Calculated properties

Task: estimate the r2SCAN and r2SCAN+rVV10 result for orthorhombic Ag2SiTe2Se (Cmc2_1) (remark: signs depend on the cell's orientation).
Answer: linear electro-optic coefficient r51 6.76 pm/V, linear electro-optic coefficient r13 6.31 pm/V, linear electro-optic coefficient r23 5.64 pm/V, linear electro-optic coefficient r42 4.78 pm/V and linear electro-optic coefficient r33 -4.49 pm/V

Q: What does r2SCAN+SOC give for free holes in CuPt-type InGaP2?
A: The S at carrier concentration 1e+18 cm⁻³ and T = 600 K is 590 μV/K, the S at carrier concentration 1e+19 cm⁻³ and T = 600 K is 394 μV/K, the S at carrier concentration 1e+20 cm⁻³ and T = 600 K is 210 μV/K and the S at carrier concentration 1e+21 cm⁻³ and T = 600 K is 83 μV/K.

Task: estimate the r2SCAN+U and HSE06 result for monoclinic La2NiGaO6 (P2_1/c).
Answer: ion-clamped dielectric constant 5.53, ε_ion 19.6, refractive index 2.35, birefringence 0.249, optical reflectivity at photon energies below E_g 0.163 and electronic polarisability 16.8 Å³ per formula unit

Q: What does HSE06 give for holes in Li3TbBi2 (P-3m1)?
A: The S at carrier concentration 1e+18 cm⁻³ and T = 900 K is -1 μV/K, the S at carrier concentration 1e+19 cm⁻³ and T = 900 K is 16 μV/K and the S at carrier concentration 1e+20 cm⁻³ and T = 900 K is 93 μV/K.